Calculated properties

harmonic transition-state theory on optB88-vdW//rev-vdW-DF2 predicts that the reaction Ru(cymene)(tmm)* → Ru(cyclo[C(C(CH3)2)CHCHC(CH3)CHCH])(tmm)* + H* on Ru(0001) (cymene: p-cymene, tmm: trimethylenemethane) (remark: the same calculation in rev-vdW-DF2 missed its lab check on barriers; an adsorbate's ring lies on the surface, and has nearly left its metal) has a log10(k_rev/s⁻¹) at 300 °C, per site at unit coverages of -15.0.